DFT-PBEsol predicts that Cd6Te5S (I222) has an energy relative to the composition-weighted average of CdTe and CdS in their P3121 forms of 13.64 meV/atom.